Calculated properties

| Crystal | Symmetry | Functional | Result | expt. |
|---|---|---|---|---|
| Ca2ErFe2Ga7 | R-3m | DFT (PBE) | V/N 18.4 Å³/atom | - |
| 21R-SiC | - | GFN1-xTB (tight binding) | directional harmonic mean hole mass ⟨1/m_h*⟩⁻¹ 0.886 mₑ | SiC (4H, P63mc): hole mass = 1 m_e (300 K) |